Simulation summary

MoWCs₃N₅ (space group R3c), (101̄1) surface by r2SCAN (remark: may be polar) -> surface energy 0.72 J/m²
CdZnMo3O8 (space group P63mc), (0001) surface by r2SCAN+U (remark: may be polar) -> surface energy 0.97 J/m²
Hf2Si3 (space group Pmmn), (111) surface by r2SCAN+rVV10 -> surface energy 1.89 J/m²
PmCu2BS4 (space group Ama2), (011) surface by r2SCAN -> surface energy 0.59 J/m²
BiRh3S6 (space group P-31c), (0001) surface by r2SCAN+rVV10 (remark: may be polar) -> surface energy 0.79 J/m²
NiFe₃ (space group P4/mmm), (211) surface by r2SCAN -> surface energy 2.54 J/m²
SnTi₃ (space group Cmcm), (110) surface by r2SCAN -> surface energy 1.51 J/m²
Ta2NbB2 (space group Cmmm), (100) surface by r2SCAN -> surface energy 3.49 J/m²